Simulation summary

Compound & Symmetry & Method & Result \\
\hline
Bi3AuSr5 & P63/mcm, no. 193 & r²SCAN & magnetization M 0.00 Bohr magnetons per atom \\
CdFe2S4 & P-421m & r2SCAN, by a search for non-collinear orders & net moment μ_net with unconstrained spin directions 0.00 μB per formula unit \\
BeCuMg & Imma, no. 74 & GGA-PBE & magnetization M 0.00 Bohr magnetons per atom \\
VSbO4 (vanadium antimonate) & P-421m, no. 113 & r2SCAN+U & atomic volume 11.0 A^3/atom \\